Simulation summary

PBEsol+DMFT gives MnGa₄ (Im3̄m) a largest lasting moment of a d shell in the paramagnet of 0.696 μB, a largest instantaneous moment of a d shell of 2.014 μB and a mass enhancement of the quasiparticles of 1.742.
PBEsol+DMFT gives TiCu₂Al (P6₃/mmc) a largest lasting moment of a d shell in the paramagnet of 0.169 μB, a largest instantaneous moment of a d shell of 1.670 μB and a mass enhancement of the quasiparticles of 1.153.
PBEsol+DMFT predicts that FeGa₂Se₄ (I4̄2m) has a largest lasting moment of a d shell in the paramagnet of 3.745 μB and a largest instantaneous moment of a d shell of 3.792 μB.
PBEsol+DMFT predicts that Ti₄IrCu₃ (P4mm) has a largest lasting moment of a d shell in the paramagnet of 0.140 μB, a largest instantaneous moment of a d shell of 1.674 μB and a mass enhancement of the quasiparticles of 1.135.
PBEsol+DMFT predicts that PdPtGe (P63mc) has a largest lasting moment of a d shell in the paramagnet of 0.015 μB, a largest instantaneous moment of a d shell of 0.741 μB and a mass enhancement of the quasiparticles of 1.015.
PBEsol+DMFT gives Zr₂MnZn₃ (R3̄m) a largest lasting moment of a d shell in the paramagnet of 1.631 μB, a largest instantaneous moment of a d shell of 2.591 μB and a mass enhancement of the quasiparticles of 1.725.
PBEsol+DMFT predicts that Ti₄FeS₄ (I4/m) has a largest lasting moment of a d shell in the paramagnet of 1.969 μB and a largest instantaneous moment of a d shell of 2.311 μB.
PBEsol+DMFT gives ordered NiSn₁.₂₅Ge₀.₇₅ (P4̄3m) a largest lasting moment of a d shell in the paramagnet of 0.029 μB, a largest instantaneous moment of a d shell of 0.954 μB and a mass enhancement of the quasiparticles of 1.133.
PBEsol+DMFT gives NbS (P-6m2) a largest lasting moment of a d shell in the paramagnet of 0.109 μB, a largest instantaneous moment of a d shell of 1.718 μB and a mass enhancement of the quasiparticles of 1.117.
PBEsol+DMFT predicts that ordered TiGa₀.₅Al₀.₅ (Fm3̄m) (on the lattice of Sc2GaAl) has a largest lasting moment of a d shell in the paramagnet of 0.481 μB, a largest instantaneous moment of a d shell of 1.711 μB and a mass enhancement of the quasiparticles of 1.403.
PBEsol+DMFT gives TiSi₂C₃ (P3m1) (at 15 GPa) a largest lasting moment of a d shell in the paramagnet of 0.044 μB and a largest instantaneous moment of a d shell of 1.474 μB.
PBEsol+DMFT gives Co3InC (Pm-3m) a largest lasting moment of a d shell in the paramagnet of 0.318 μB, a largest instantaneous moment of a d shell of 1.447 μB and a mass enhancement of the quasiparticles of 1.782.
PBEsol+DMFT predicts that Zr₃Ag₂PdAl₃ (P6̄2m) (on the lattice of Zr3Rh2PdAl3) has a largest lasting moment of a d shell in the paramagnet of 0.014 μB, a largest instantaneous moment of a d shell of 0.754 μB and a mass enhancement of the quasiparticles of 1.001.
PBEsol+DMFT gives CrAu₄ (C2/m) (+1.5% biaxial strain in the (001) plane) a largest lasting moment of a d shell in the paramagnet of 4.356 μB and a largest instantaneous moment of a d shell of 4.437 μB.
PBEsol+DMFT predicts that CaRu₂S₄O₂ (C2) has a largest lasting moment of a d shell in the paramagnet of 0.274 μB, a largest instantaneous moment of a d shell of 1.584 μB and a mass enhancement of the quasiparticles of 1.218.
PBEsol+DMFT predicts that Mo₃RhPt₂ (P4/mmm) has a largest lasting moment of a d shell in the paramagnet of 0.126 μB, a largest instantaneous moment of a d shell of 1.768 μB and a mass enhancement of the quasiparticles of 1.115.
PBEsol+DMFT gives Ti6O (P-31m) a largest lasting moment of a d shell in the paramagnet of 0.139 μB, a largest instantaneous moment of a d shell of 1.648 μB and a mass enhancement of the quasiparticles of 1.248.
PBEsol+DMFT gives IrRuNi₂Si₂ (P4mm) a largest lasting moment of a d shell in the paramagnet of 0.357 μB, a largest instantaneous moment of a d shell of 1.492 μB and a mass enhancement of the quasiparticles of 1.321.
PBEsol+DMFT predicts that TiSi₃C₄ (P3m1) (at 2.5 GPa) has a largest lasting moment of a d shell in the paramagnet of 0.037 μB and a largest instantaneous moment of a d shell of 1.470 μB.
PBEsol+DMFT predicts that A15 iron (Pm3̄n) (-1.2% biaxial strain in the (001) plane) has a largest lasting moment of a d shell in the paramagnet of 1.781 μB, a largest instantaneous moment of a d shell of 2.375 μB and a mass enhancement of the quasiparticles of 4.285.
PBEsol+DMFT gives NiAu₂Sn₂ (P6̄m2) a largest lasting moment of a d shell in the paramagnet of 0.041 μB, a largest instantaneous moment of a d shell of 0.925 μB and a mass enhancement of the quasiparticles of 1.118.
PBEsol+DMFT predicts that Ti₂ZnGa (P4/mmm) has a largest lasting moment of a d shell in the paramagnet of 0.359 μB, a largest instantaneous moment of a d shell of 1.694 μB and a mass enhancement of the quasiparticles of 1.395.
PBEsol+DMFT gives W₅Ru₃ (Pm) a largest lasting moment of a d shell in the paramagnet of 0.101 μB, a largest instantaneous moment of a d shell of 1.551 μB and a mass enhancement of the quasiparticles of 1.086.
PBEsol+DMFT gives CuBiO₄ (I4̄) a largest lasting moment of a d shell in the paramagnet of 0.000 μB and a largest instantaneous moment of a d shell of 0.822 μB.